hcp Ru (P63/mmc), at 6 GPa; LDA; DOS near E_F (about ±0.2 eV): 0.747 states/eV per atom; Fermi-surface average of v_F: 6.962 10⁵ m/s
trigonal Pb2GeGa5 (P3m1, #156); optB88-vdW; DOS near E_F (about ±0.2 eV): 0.418 states/eV per atom
tetragonal V3Ta3N4 (P4mm, #99); PBE; DOS near E_F (about ±0.2 eV): 0.479 states/eV per atom
monoclinic Ni4SiGe3 (Pm, #6); LDA; DOS near E_F (about ±0.2 eV): 0.283 states/eV per atom
orthorhombic RuB2, uniaxial strain ∥ [100]: -2.4%; PBEsol; DOS near E_F (about ±0.2 eV): 0.195 states/eV per atom; strain energy per atom: 6.589 meV per atom; applied uniaxial stress (σ > 0 for tension): -10.50 GPa
Ti2S3Se, freestanding sheet, using the Mo2S3Se cell parameters; WC (remark: doubtful); DOS near E_F (about ±0.2 eV): 0.287 states/eV per atom
tetragonal Ti2PN (P4/mmm, #123), at 6 gigapascals; SCAN; DOS near E_F (about ±0.2 eV): 0.532 states/eV per atom; Fermi-surface average of v_F: 5.618 10⁵ m/s
trigonal MoTaC2 (P-3m1, #164), using the TaNbC2 cell parameters; revTPSS; DOS near E_F (about ±0.2 eV): 0.605 states/eV per atom; Fermi-surface average of v_F: 3.484 10⁵ m/s
cubic double perovskite ReCrSr2O6, +2.4% (110) biaxial strain; PBE (remark: doubtful); DOS near E_F (about ±0.2 eV): 0.558 states/eV per atom
HfCuGe (I4/mmm); vdW-DF2; DOS near E_F (about ±0.2 eV): 0.265 states/eV per atom
NaGa4 (I4/mmm), +0.5% uniaxial strain along [001]; AM05; DOS near E_F (about ±0.2 eV): 0.201 states/eV per atom; strain energy per atom: 0.217 meV per atom; applied uniaxial stress (σ > 0 for tension): 0.562 GPa
orthorhombic Ti2LaNaSe6 (Amm2, #38); PBE (remark: doubtful); DOS near E_F (about ±0.2 eV): 0.137 states/eV per atom